First-principles data

Task: estimate the HISS result for a C dangling bond (backed by three C, a C on a Si site of the top layer) with As in place of the C near the interface of SiO2 on the polar faces of 4H-SiC (model 4) (1.1 Å deep in 4H-SiC, interface 1, Si-face (0001) 4H-SiC/SiO2) (remark: one site in one model; shallow levels aren't counted).
Answer: stable charge with the Fermi level at the VBM of 4H-SiC 1 e and stable charge with the Fermi level at the CBM of 4H-SiC 0.00 e